Simulation summary

- trigonal SiB38N37 (P3): r2SCAN formation energy -1.27 eV/atom
- orthorhombic Ru3Pt2ZnO12 (Cmm2): r2SCAN formation energy -1.01 eV/atom
- trigonal CsTlS2O8 (P-3), no spin: r2SCAN+U formation energy -1.62 eV/atom
- orthorhombic Al2TeO6 (Pnma): r2SCAN formation energy -2.34 eV/atom
- SrSnTe2 (Fd-3m): HSEsol formation energy -1.06 eV/atom
- hexagonal TiB4 (P6/mmm): r2SCAN formation energy -0.33 eV/atom
- monoclinic GeSiSe3 (P21/c): r2SCAN+D4 formation energy -0.36 eV/atom
- NaLa2Sc3 (P-3m1): r2SCAN formation energy 0.12 eV/atom
- monoclinic ZnPd2Si (P21): r2SCAN formation energy -0.55 eV/atom
- hexagonal Zr6Ge2Si (P-62m): r2SCAN formation energy -0.79 eV/atom
- trigonal Nb16Li13O32 (P-3m1): r2SCAN formation energy -2.59 eV/atom
- monoclinic SnBi9La2O2Se7 (Cm): r2SCAN+rVV10 formation energy -0.92 eV/atom
- orthorhombic Cr2B9P13 (Amm2): r2SCAN formation energy -0.39 eV/atom
- Bi2Al4O9 (Pbam): HSE06 formation energy -2.50 eV/atom
- trigonal HfGa7In9MnCu18O36 (P3m1): r2SCAN formation energy -1.43 eV/atom
- orthorhombic ordered PtGe0.5Si0.5 (Pmn21): r2SCAN formation energy -0.58 eV/atom